Calculated properties

r²SCAN on HSE06 geometries predicts that a B substitutional on Si neighboring a C substitutional on Si in β-trisilicon tetranitride (space group P6<sub>3</sub>/m) (charge 0, spin 1/2, about C1 symmetry, nucleus: N with 2 Si at 1.72 Å, with the most spin) has a quadrupolar coupling constant C<sub>Q</sub> for nitrogen-14 of 4.91 MHz and a net unpaired spin inside the atomic Voronoi polyhedron of 0.753 electrons.

r²SCAN on HSE06 geometries predicts that a N vacancy in cubic boron nitride (charge +2, spin 1/2, about Td symmetry, nucleus: N with 4 B at 1.49 to 1.61 Å, 1.49 Å from the atom with the most spin, mean of 12 alike) has a quadrupolar coupling constant C<sub>Q</sub> for nitrogen-14 of -0.55 MHz and a net unpaired spin inside the atomic Voronoi polyhedron of 0.013 electrons.